With HSE06, we obtain for Fe on Mg's site in ilmenite-type MgGeO3 (space group R-3) a (+2/+1) level relative to the valence band maximum of 0.17 eV, a (+2/+1) level's depth below the conduction band minimum of 5.77 eV, a (+1/0) level relative to the valence band maximum of 3.08 eV and a (+1/0) level's depth below the conduction band minimum of 2.86 eV. Calculations on the point defect V_As in trigonal SrAs₂O₆ (space group P-31m) with HSE06 yield a (−3/−4) level relative to the valence band maximum of 4.89 eV, a (−3/−4) level's depth below the conduction band minimum of 0.71 eV, a (−4/−5) level relative to the valence band maximum of 5.03 eV and a (−4/−5) level's depth below the conduction band minimum of 0.56 eV. With HSE06, we obtain for Si on Ga's site in MgGa2Se2S2 (space group R-3m) (remark: further charges may be stable) a (+1/−1) level relative to the valence band maximum of 2.35 eV and a (+1/−1) level's depth below the conduction band minimum of 0.03 eV. With HSE06, we obtain for the point defect Cdᵢ in tetragonal ordered Mg₀.₄Cd₀.₆Se (space group I-4m2) (remark: further charges may be stable) a (+2/+1) level relative to the valence band maximum of 2.12 eV, a (+2/+1) level's depth below the conduction band minimum of 0.13 eV, a (+1/0) level relative to the valence band maximum of 2.22 eV and a (+1/0) level's depth below the conduction band minimum of 0.03 eV. With HSE06, we obtain for the point defect Oᵢ in orthorhombic strontium indate (space group Pnma) a (+2/0) level relative to the valence band maximum of 0.85 eV, a (+2/0) level's depth below the conduction band minimum of 2.63 eV, a (0/−2) level relative to the valence band maximum of 3.02 eV and a (0/−2) level's depth below the conduction band minimum of 0.46 eV. With r²SCAN+rVV10 with HSE06 band edges, we obtain for S vacancy in β-GaS (space group P63/mmc) a (0/−1) level relative to the valence band maximum of 1.69 eV, a (0/−1) level's depth below the conduction band minimum of 0.64 eV, a (−1/−2) level relative to the valence band maximum of 2.15 eV and a (−1/−2) level's depth below the conduction band minimum of 0.18 eV. Calculations on the point defect N_O in β-magnesium pyrophosphate (space group C2/m) (Wyckoff site 2c, atomic coordinates 0, 0, 0.5) with HSE06 yield a (0/−1) level relative to the valence band maximum of 2.38 eV and a (0/−1) level's depth below the conduction band minimum of 5.12 eV. Calculations on the point defect V_O in monoclinic neodymium hydroxysulfate (space group P2₁/c) (Wyckoff position 4e at (0.3, 0.67, 0.44)) with DD-RSH-CAM (remark: further charges may be stable; 4f levels left out) yield a (+2/0) level relative to the valence band maximum of 4.44 eV, a (+2/0) level's depth below the conduction band minimum of 5.16 eV, a (0/−1) level relative to the valence band maximum of 7.98 eV and a (0/−1) level's depth below the conduction band minimum of 1.63 eV. With r²SCAN with HSE06 band edges, we obtain for the point defect V_O in triclinic Zr₃La₄O₁₂ (space group P1) (site 1a: 0.66 0.49 0.18) a (+2/+1) level relative to the valence band maximum of 4.04 eV, a (+2/+1) level's depth below the conduction band minimum of 1.43 eV, a (+1/0) level relative to the valence band maximum of 4.36 eV, a (+1/0) level's depth below the conduction band minimum of 1.11 eV, a (0/−1) level relative to the valence band maximum of 4.62 eV and a (0/−1) level's depth below the conduction band minimum of 0.86 eV. Calculations on interstitial O in Ba3V2O8 (space group R-3m) with r²SCAN with HSE06 band edges yield a (+2/+1) level relative to the valence band maximum of 0.45 eV, a (+2/+1) level's depth below the conduction band minimum of 4.93 eV, a (+1/0) level relative to the valence band maximum of 1.10 eV, a (+1/0) level's depth below the conduction band minimum of 4.28 eV, a (0/−1) level relative to the valence band maximum of 3.19 eV and a (0/−1) level's depth below the conduction band minimum of 2.19 eV. Calculations on the point defect Hg_Ag in tetragonal AlHg₂AgTe₄ (space group I-42m) with HSE06 yield a (+1/0) level relative to the valence band maximum of 0.97 eV and a (+1/0) level's depth below the conduction band minimum of 0.00 eV. Calculations on the point defect Cdᵢ in hexagonal cadmium telluride with DD-RSH-CAM (remark: further charges may be stable) yield a (+2/+1) level relative to the valence band maximum of 1.06 eV, a (+2/+1) level's depth below the conduction band minimum of 0.97 eV, a (+1/0) level relative to the valence band maximum of 1.50 eV and a (+1/0) level's depth below the conduction band minimum of 0.52 eV.